Calculated properties

Q: What does r²SCAN give for tetragonal YIr2Al2 (P4/nmm)?
A: The average Bader volume per Y atom is 15.1 Å3, the average Bader volume per Ir atom is 30.9 Å3 and the average Bader volume per Al atom is 6.2 Å3.

Task: estimate the r²SCAN+U shifted to the HSE06 gap result for orthorhombic GdYFe2O6 (Pmc21).
Answer: RI (long-wavelength limit) 2.20, high-frequency dielectric constant 4.83, RI at 589 nm 2.28, long-wavelength Δn 0.043, Δn(589 nm) 0.050 and Abbe number 19

Q: What does r²SCAN+rVV10 give for monoclinic C3H5N2O4PZn (P21/c)?
A: The nearest-neighbour O–H distance is 0.99 angstrom, the nearest-neighbour N–H distance is 1.03 angstrom, the nearest-neighbour C–H distance is 1.08 angstrom, the nearest-neighbour C–N distance is 1.33 angstrom, the nearest-neighbour P–O distance is 1.52 angstrom and the nearest-neighbour Zn–O distance is 1.92 angstrom.

Q: What does r²SCAN give for trigonal NbNi8Pt3 (P3m1)?
A: The cell volume per atom is 12.2 Å³/atom.

Task: estimate the r²SCAN result for hexagonal Ba2SrZn6 (P6/mmm).
Answer: ε2^inter(3 eV) 5.0 and ε2^inter(5 eV) 3.7

Q: What does r²SCAN give for hexagonal SrMg3Ag2 (P6/mmm)?
A: The hyperbolic bandwidth is 0.00 eV and the mean imaginary dielectric constant ε₂ due to interband transitions at wavelengths of 800 to 2500 nm is 37.

Task: estimate the r²SCAN+rVV10 result for monoclinic RbPaOS2 (P21/m).
Answer: E(VB) − E(VB−1) 0.04 eV

Task: estimate the r²SCAN+rVV10 result for orthorhombic BaTe3 (Pmma).
Answer: unscreened plasma energy of the conduction electrons 1.83 eV, smallest eigenvalue of the unscreened plasma frequency tensor 0.19 eV, lowest-energy plasmon 12.82 eV, plasmonic quality factor −ε1/ε2 at 633 nm 0.08, solar absorptance αs (opaque) 54 % and visible light transmission (VLT) through a 10 nm film 50 %

Task: estimate the r²SCAN result for orthorhombic VFePd4 (Pmmm).
Answer: ε2^inter(3 eV) 17 and ε2^inter(5 eV) 5.5

Q: What does r²SCAN+rVV10 give for K2PaCl6 (C2/m)?
A: The electron density-of-states effective mass is 6.6 mₑ, the effective conduction band density of states (300 K) is 4.2e+20 cm⁻³, the separation between the lowest conduction band and the next one of the same spin is 0.00 eV, the energy offset to the CBM of the other spin channel is 0.39 eV, the density of states effective mass of holes is 25 mₑ and the effective density of states at the valence band edge at 300 K is 3.2e+21 cm⁻³.

Q: What does r²SCAN give for La2PdSi3 (P6/mmm)?
A: The unscreened plasma energy of the conduction electrons is 2.88 eV, the lowest-energy plasmon is 13.84 eV, the solar absorptance αs (opaque) is 51 %, the visible light transmission (VLT) through a 10 nm film is 26 %, the hyperbolic bandwidth is 0.00 eV and the mean imaginary dielectric constant ε₂ due to interband transitions at wavelengths of 800 to 2500 nm is 19.

Q: What does r²SCAN+U give for Ac2FeInO6 (C2/m)?
A: The average Bader volume per Fe atom is 7.4 Å3, the average Bader volume per In atom is 10.8 Å3, the average Bader volume per Ac atom is 20.8 Å3 and the average Bader volume per O atom is 12.9 Å3.